First-principles data

a-InGaZnO (In:Ga:Zn = 10:1:1), O atom (of a hydroxyl; neighbours In at 2.24 Å (which has 5 O), In at 2.29 Å (6 O), In at 2.34 Å (6 O); H at 0.974 Å; 0.97 Å from the defect) at interstitial H (charge +1; as a hydroxyl; nearest metals In at 2.6 Å, In at 2.7 Å, In at 2.8 Å, Ga at 3.0 Å and In at 3.2 Å)
functional: r2SCAN
remark: not checked against measurements; a learned potential made the glass; without the cell's charged background, about 0.2 eV higher per unit of positive charge; with the core hole its sign may differ
initial-state ΔBE(O 1s) vs. the O mean in the defect-free film: 1.53 eV
initial-state O 1s core-level shift (CLS) from the same atom's binding energy in the pristine structure: 1.92 eV

a-InGaZnO (In:Ga:Zn = 1:1:2), O atom (bonded to 1 In, 1 Ga and 2 Zn; 3.44 Å from the defect) at an O vacancy holding two H (charge 0; as two H on metals; the missing O was bonded to 3 In and 1 Zn; nearest metals In at 2.1 Å, Zn at 2.3 Å, In at 2.5 Å, In at 2.6 Å and Zn at 3.4 Å)
functional: r2SCAN
remark: not checked against measurements; a learned potential made the glass; includes a lasting rearrangement of the glass; with the core hole its sign may differ
initial-state ΔBE(O 1s) vs. the O mean in the defect-free film: 0.43 eV
initial-state O 1s core-level shift (CLS) from the same atom's binding energy in the pristine structure: -0.20 eV

a-InGaZnO (In:Ga:Zn = 3:1:1), O atom (bonded to 2 In and 1 Zn; 3.47 Å from the defect) at an O vacancy holding one H (charge -1; as H on metal; the missing O was bonded to 2 In and 1 Zn; nearest metals In at 1.6 Å, In at 2.1 Å, In at 2.2 Å, Zn at 2.6 Å and Zn at 3.1 Å)
functional: r2SCAN
remark: not checked against measurements; a learned potential made the glass; it may ionize in a larger cell; metals trap two of the electrons, and in HSE06 such forms are almost never as stable as charge +1; without the cell's charged background, about 0.2 eV higher per unit of positive charge; with the core hole its sign may differ
initial-state ΔBE(O 1s) vs. the O mean in the defect-free film: -0.27 eV
initial-state O 1s core-level shift (CLS) from the same atom's binding energy in the pristine structure: 0.17 eV

amorphous InGaZnO4 cooled from the melt at 3 K/ps, O atom (bonded to 3 In and 1 Ga; 3.84 Å from the defect) at an O vacancy (charge 0; the missing O was bonded to 3 In; nearest metals In at 1.7 Å, In at 2.1 Å, In at 2.4 Å, Ga at 2.9 Å and Ga at 3.5 Å)
functional: r2SCAN
remark: not checked against measurements; a learned potential made the glass; with the core hole its sign may differ
initial-state ΔBE(O 1s) vs. the O mean in the defect-free film: 0.34 eV
initial-state O 1s core-level shift (CLS) from the same atom's binding energy in the pristine structure: -0.18 eV

a-InGaZnO (In:Ga:Zn = 4:1:1), O atom (bonded to 2 In and 1 Ga; 3.58 Å from the defect) at an O vacancy (charge +2; the missing O was bonded to 3 In and 1 Ga; nearest metals In at 2.2 Å, In at 2.4 Å, Ga at 2.6 Å, In at 2.8 Å and In at 3.8 Å)
functional: r2SCAN
remark: not checked against measurements; a learned potential made the glass; without the cell's charged background, about 0.2 eV higher per unit of positive charge; with the core hole its sign may differ
initial-state ΔBE(O 1s) vs. the O mean in the defect-free film: -0.18 eV
initial-state O 1s core-level shift (CLS) from the same atom's binding energy in the pristine structure: -0.03 eV

a-InGaZnO (In:Ga:Zn = 1:1:4), O atom (bonded to 1 In, 1 Ga and 1 Zn; 2.55 Å from the defect) at an O vacancy holding two H (charge +2; as one H on metal and a hydroxyl; the missing O was bonded to 2 Ga and 1 Zn; nearest metals Ga at 1.8 Å, Zn at 1.9 Å, Ga at 2.0 Å, Ga at 3.2 Å and Ga at 3.4 Å)
functional: r2SCAN
remark: not checked against measurements; a learned potential made the glass; without the cell's charged background, about 0.2 eV higher per unit of positive charge; with the core hole its sign may differ
initial-state ΔBE(O 1s) vs. the O mean in the defect-free film: -0.25 eV
initial-state O 1s core-level shift (CLS) from the same atom's binding energy in the pristine structure: 0.18 eV

In-Ga-O in the amorphous phase (In:Ga at. ratio 1:2), O atom (bonded to 1 In and 2 Ga; 3.18 Å from the defect) at an O vacancy holding one H (charge -1; as H on metal; the missing O was bonded to 2 In and 1 Ga; nearest metals Ga at 1.5 Å, In at 2.0 Å, In at 2.4 Å, Ga at 3.0 Å and Ga at 3.4 Å)
functional: r2SCAN
remark: not checked against measurements; a learned potential made the glass; metals trap two of the electrons, and in HSE06 such forms are almost never as stable as charge +1; without the cell's charged background, about 0.2 eV higher per unit of positive charge; with the core hole its sign may differ
initial-state ΔBE(O 1s) vs. the O mean in the defect-free film: -0.41 eV
initial-state O 1s core-level shift (CLS) from the same atom's binding energy in the pristine structure: -0.02 eV

a-InGaZnO (In:Ga:Zn = 3:2:1), O atom (bonded to 1 In and 2 Ga; 3.62 Å from the defect) at an O vacancy holding two H (charge 0; as two H on metals; the missing O was bonded to 2 In and 1 Zn; nearest metals In at 2.0 Å, Zn at 2.3 Å, In at 2.4 Å, Ga at 2.8 Å and Ga at 3.4 Å)
functional: r2SCAN
remark: not checked against measurements; a learned potential made the glass; with the core hole its sign may differ
initial-state ΔBE(O 1s) vs. the O mean in the defect-free film: -0.44 eV
initial-state O 1s core-level shift (CLS) from the same atom's binding energy in the pristine structure: 0.04 eV

Ga-Zn-O in the amorphous phase (Ga:Zn at. ratio 2:1), O atom (bonded to 3 Ga; 3.27 Å from the defect) at an O vacancy holding two H (charge +2; as one H on metal and a hydroxyl; the missing O was bonded to 3 Ga; nearest metals Ga at 1.6 Å, Ga at 2.0 Å, Ga at 2.3 Å, Zn at 3.1 Å and Ga at 3.2 Å)
functional: r2SCAN
remark: not checked against measurements; a learned potential made the glass; without the cell's charged background, about 0.2 eV higher per unit of positive charge; with the core hole its sign may differ
initial-state ΔBE(O 1s) vs. the O mean in the defect-free film: 0.73 eV
initial-state O 1s core-level shift (CLS) from the same atom's binding energy in the pristine structure: 0.15 eV

a-InGaZnO (In:Ga:Zn = 2:1:2), O atom (of a hydroxyl; neighbours In at 2.12 Å (which has 6 O), In at 2.20 Å (5 O), Zn at 2.27 Å (5 O); H at 0.987 Å; 0.99 Å from the defect) at interstitial H (charge -1; as a hydroxyl; nearest metals Zn at 2.6 Å, In at 2.7 Å, In at 2.7 Å, In at 2.8 Å and Zn at 3.0 Å)
functional: r2SCAN
remark: not checked against measurements; a learned potential made the glass; metals trap two of the electrons, and in HSE06 such forms are almost never as stable as charge +1; includes a lasting rearrangement of the glass; without the cell's charged background, about 0.2 eV higher per unit of positive charge; with the core hole its sign may differ
initial-state ΔBE(O 1s) vs. the O mean in the defect-free film: -0.13 eV
initial-state O 1s core-level shift (CLS) from the same atom's binding energy in the pristine structure: 0.46 eV

a-InGaZnO (In:Ga:Zn = 1:4:1), O atom (bonded to 1 In and 2 Ga; 3.59 Å from the defect) at an O vacancy (charge +2; the missing O was bonded to 3 Ga; nearest metals Ga at 1.8 Å, Ga at 2.1 Å, Ga at 2.3 Å, In at 2.8 Å and Ga at 3.3 Å)
functional: r2SCAN
remark: not checked against measurements; a learned potential made the glass; includes a lasting rearrangement of the glass; without the cell's charged background, about 0.2 eV higher per unit of positive charge; with the core hole its sign may differ
initial-state ΔBE(O 1s) vs. the O mean in the defect-free film: -0.15 eV
initial-state O 1s core-level shift (CLS) from the same atom's binding energy in the pristine structure: -0.42 eV

In-Zn-O in the amorphous phase (In:Zn at. ratio 1:5), O atom (bonded to 4 Zn; 2.95 Å from the defect) at interstitial H (charge +1; as a hydroxyl; nearest metals Zn at 2.3 Å, Zn at 2.4 Å, Zn at 2.4 Å, Zn at 2.5 Å and Zn at 2.9 Å)
functional: r2SCAN
remark: not checked against measurements; a learned potential made the glass; includes a lasting rearrangement of the glass; without the cell's charged background, about 0.2 eV higher per unit of positive charge; with the core hole its sign may differ
initial-state ΔBE(O 1s) vs. the O mean in the defect-free film: -0.02 eV
initial-state O 1s core-level shift (CLS) from the same atom's binding energy in the pristine structure: -0.04 eV

In-Ga-O in the amorphous phase (In:Ga at. ratio 3:1), O atom (bonded to 3 In and 1 Ga; 3.87 Å from the defect) at an O vacancy holding two H (charge 0; as two H on metals; the missing O was bonded to 1 In and 2 Ga; nearest metals Ga at 1.9 Å, Ga at 2.0 Å, In at 2.3 Å, In at 3.2 Å and Ga at 3.2 Å)
functional: r2SCAN
remark: not checked against measurements; a learned potential made the glass; with the core hole its sign may differ
initial-state ΔBE(O 1s) vs. the O mean in the defect-free film: -0.30 eV
initial-state O 1s core-level shift (CLS) from the same atom's binding energy in the pristine structure: 0.13 eV

a-InGaZnO (In:Ga:Zn = 2:1:1), O atom (neighbours Ga at 1.92 Å (which has 6 O), In at 2.01 Å (5 O), In at 2.06 Å (4 O); 3.33 Å from the defect) at an O vacancy holding one H (charge -1; as H on metal; the missing O was bonded to 3 In and 1 Zn; nearest metals Zn at 1.9 Å, In at 2.2 Å, In at 2.2 Å, In at 2.8 Å and Zn at 3.5 Å)
functional: r2SCAN
remark: not checked against measurements; a learned potential made the glass; it may ionize in a larger cell; metals trap two of the electrons, and in HSE06 such forms are almost never as stable as charge +1; without the cell's charged background, about 0.2 eV higher per unit of positive charge; with the core hole its sign may differ
initial-state ΔBE(O 1s) vs. the O mean in the defect-free film: -0.25 eV
initial-state O 1s core-level shift (CLS) from the same atom's binding energy in the pristine structure: -0.21 eV

a-InGaZnO (In:Ga:Zn = 2:1:3), O atom (bonded to 3 In and 1 Zn; 2.83 Å from the defect) at an O vacancy (charge +2; the missing O was bonded to 2 In and 2 Zn; nearest metals Zn at 2.5 Å, Zn at 2.5 Å, In at 2.5 Å, In at 3.0 Å and Zn at 3.1 Å)
functional: r2SCAN
remark: not checked against measurements; a learned potential made the glass; without the cell's charged background, about 0.2 eV higher per unit of positive charge; with the core hole its sign may differ
initial-state ΔBE(O 1s) vs. the O mean in the defect-free film: 0.48 eV
initial-state O 1s core-level shift (CLS) from the same atom's binding energy in the pristine structure: 0.32 eV

a-InGaZnO (In:Ga:Zn = 4:2:3), O atom (bonded to 2 In, 1 Ga and 1 Zn; to 3 In and 1 Zn without the defect; 2.10 Å from the defect) at an O vacancy (charge +2; the missing O was bonded to 1 Ga and 2 Zn; nearest metals Zn at 2.0 Å, Ga at 2.1 Å, Zn at 2.3 Å, In at 3.5 Å and Ga at 3.6 Å)
functional: r2SCAN
remark: not checked against measurements; a learned potential made the glass; without the cell's charged background, about 0.2 eV higher per unit of positive charge; with the core hole its sign may differ
initial-state ΔBE(O 1s) vs. the O mean in the defect-free film: 0.44 eV
initial-state O 1s core-level shift (CLS) from the same atom's binding energy in the pristine structure: 0.99 eV

a-InGaZnO (In:Ga:Zn = 1:3:2), O atom (bonded to 2 Ga and 1 Zn; 2.98 Å from the defect) at an O vacancy (charge 0; the missing O was bonded to 3 Ga; nearest metals Ga at 1.4 Å, Ga at 1.7 Å, Ga at 1.9 Å, Zn at 3.5 Å and Zn at 3.5 Å)
functional: r2SCAN
remark: not checked against measurements; a learned potential made the glass; with the core hole its sign may differ
initial-state ΔBE(O 1s) vs. the O mean in the defect-free film: 0.08 eV
initial-state O 1s core-level shift (CLS) from the same atom's binding energy in the pristine structure: -0.10 eV

glassy In2O3, O atom (bonded to 4 In; 3.83 Å from the defect) at interstitial H (charge -1; as a hydroxyl; nearest metals In at 2.2 Å, In at 2.4 Å, In at 2.5 Å, In at 3.0 Å and In at 3.4 Å)
functional: r2SCAN
remark: not checked against measurements; a learned potential made the glass; it may ionize in a larger cell; metals trap two of the electrons, and in HSE06 such forms are almost never as stable as charge +1; without the cell's charged background, about 0.2 eV higher per unit of positive charge; with the core hole its sign may differ
initial-state ΔBE(O 1s) vs. the O mean in the defect-free film: -0.05 eV
initial-state O 1s core-level shift (CLS) from the same atom's binding energy in the pristine structure: -0.12 eV

a-InGaZnO (In:Ga:Zn = 1:3:6), O atom (neighbours Ga at 1.86 Å (which has 4 O), Zn at 1.95 Å (4 O), Zn at 2.00 Å (3 O), Zn at 2.24 Å (4 O); 2.69 Å from the defect) at an O vacancy (charge 0; the missing O was bonded to 4 Zn; nearest metals Zn at 1.6 Å, Zn at 1.7 Å, Zn at 1.8 Å, Zn at 1.9 Å and Zn at 2.7 Å)
functional: r2SCAN
remark: not checked against measurements; a learned potential made the glass; with the core hole its sign may differ
initial-state ΔBE(O 1s) vs. the O mean in the defect-free film: 0.04 eV
initial-state O 1s core-level shift (CLS) from the same atom's binding energy in the pristine structure: 0.24 eV

In-Zn-O in the amorphous phase (In:Zn at. ratio 5:1), O atom (bonded to 2 In and 2 Zn; 3.37 Å from the defect) at an O vacancy holding one H (charge +1; as H on metal; the missing O was bonded to 4 In; nearest metals In at 2.0 Å, In at 2.2 Å, In at 2.8 Å, In at 3.0 Å and In at 3.6 Å)
functional: r2SCAN
remark: not checked against measurements; a learned potential made the glass; without the cell's charged background, about 0.2 eV higher per unit of positive charge; with the core hole its sign may differ
initial-state ΔBE(O 1s) vs. the O mean in the defect-free film: 0.39 eV
initial-state O 1s core-level shift (CLS) from the same atom's binding energy in the pristine structure: 0.01 eV

In-Zn-O in the amorphous phase (In:Zn at. ratio 1:1), O atom (neighbours Zn at 1.85 Å (which has 4 O), In at 2.13 Å (6 O), In at 2.19 Å (6 O); 3.82 Å from the defect) at an O vacancy (charge 0; the missing O was bonded to 4 In; nearest metals In at 1.7 Å, In at 2.2 Å, In at 2.3 Å, In at 2.6 Å and Zn at 3.1 Å)
functional: r2SCAN
remark: not checked against measurements; a learned potential made the glass; includes a lasting rearrangement of the glass; with the core hole its sign may differ
initial-state ΔBE(O 1s) vs. the O mean in the defect-free film: -0.49 eV
initial-state O 1s core-level shift (CLS) from the same atom's binding energy in the pristine structure: -0.55 eV

amorphous In-Ga-Zn oxide (In:Ga:Zn = 1:2:1), O atom (bonded to 2 Ga and 1 Zn; to 2 Ga and 2 Zn without the defect; 3.55 Å from the defect) at an O vacancy holding one H (charge -1; as H on metal; the missing O was bonded to 1 In, 2 Ga and 1 Zn; nearest metals Ga at 1.6 Å, In at 1.8 Å, Ga at 2.1 Å, Zn at 2.6 Å and Zn at 3.6 Å)
functional: r2SCAN
remark: not checked against measurements; a learned potential made the glass; metals trap two of the electrons, and in HSE06 such forms are almost never as stable as charge +1; without the cell's charged background, about 0.2 eV higher per unit of positive charge; with the core hole its sign may differ
initial-state ΔBE(O 1s) vs. the O mean in the defect-free film: -0.19 eV
initial-state O 1s core-level shift (CLS) from the same atom's binding energy in the pristine structure: -0.20 eV

In-Zn-O in the amorphous phase (In:Zn at. ratio 2:1), O atom (neighbours Zn at 2.00 Å (which has 4 O), Zn at 2.01 Å (4 O), In at 2.15 Å (6 O), Zn at 2.20 Å (5 O)), defect-free, quenched sample 2
functional: r2SCAN
remark: not checked against measurements; a learned potential made the glass
initial-state ΔBE(O 1s) vs. the O mean in the defect-free film: 0.00 eV

In-Zn-O in the amorphous phase (In:Zn at. ratio 1:3), O atom (bonded to 2 In and 2 Zn; 2.51 Å from the defect) at interstitial H (charge -1; as a hydroxyl; nearest metals Zn at 2.0 Å, Zn at 2.2 Å, Zn at 2.6 Å, In at 2.6 Å and Zn at 2.7 Å)
functional: r2SCAN
remark: not checked against measurements; a learned potential made the glass; it may ionize in a larger cell; metals trap two of the electrons, and in HSE06 such forms are almost never as stable as charge +1; without the cell's charged background, about 0.2 eV higher per unit of positive charge; with the core hole its sign may differ
initial-state ΔBE(O 1s) vs. the O mean in the defect-free film: -0.10 eV
initial-state O 1s core-level shift (CLS) from the same atom's binding energy in the pristine structure: 0.01 eV

glassy Ga2O3, O atom (bonded to 3 Ga; 3.08 Å from the defect) at an O vacancy (charge 0; the missing O was bonded to 3 Ga; nearest metals Ga at 1.3 Å, Ga at 1.7 Å, Ga at 3.0 Å, Ga at 3.2 Å and Ga at 3.3 Å)
functional: r2SCAN
remark: not checked against measurements; a learned potential made the glass; includes a lasting rearrangement of the glass; with the core hole its sign may differ
initial-state ΔBE(O 1s) vs. the O mean in the defect-free film: 0.52 eV
initial-state O 1s core-level shift (CLS) from the same atom's binding energy in the pristine structure: 0.31 eV

Ga-Zn-O in the amorphous phase (Ga:Zn at. ratio 1:2), O atom (bonded to 1 Ga and 3 Zn; 3.26 Å from the defect) at an O vacancy holding two H (charge +2; as one H on metal and a hydroxyl; the missing O was bonded to 2 Ga and 1 Zn; nearest metals Ga at 1.8 Å, Ga at 1.9 Å, Zn at 2.3 Å, Zn at 2.7 Å and Zn at 3.6 Å)
functional: r2SCAN
remark: not checked against measurements; a learned potential made the glass; without the cell's charged background, about 0.2 eV higher per unit of positive charge; with the core hole its sign may differ
initial-state ΔBE(O 1s) vs. the O mean in the defect-free film: 0.65 eV
initial-state O 1s core-level shift (CLS) from the same atom's binding energy in the pristine structure: 0.24 eV